Simulation summary

PET-OMat-S (machine-learned potential) run on AlGa2P3 (1 0 0) surface (space group C2, #5), film 5.8 angstroms in thickness finished: surface energy σ = 0.9 J m-2
PBEsol run on Ta2V4FeIr (space group Pm) finished: density of states within about 0.4 eV of the Fermi energy = 0.803 states/eV per atom, Hill-averaged shear modulus GH = 115.8 GPa, Hill-averaged Young's modulus = 299.8 GPa, highest zone-center phonon frequency of the computed cell = 363.1 1/cm, enthalpy of mixing ΔH_mix from the Pm-3 end members V6FeIr and Ta6FeIr = 40.95 meV/atom, Poisson's ratio (Voigt–Reuss–Hill average) = 0.294
r2SCAN+SOC run on NbPt2 (space group Fmmm, #69) finished: density of states within about 0.4 eV of the Fermi energy = 0.438 states/eV per atom
GAM run on CS3Te3Y8 (space group R-3m, #166), point defect H_i^{×}, 30 atoms/cell finished: density of states within about 0.4 eV of the Fermi energy = 0.393 states/eV per atom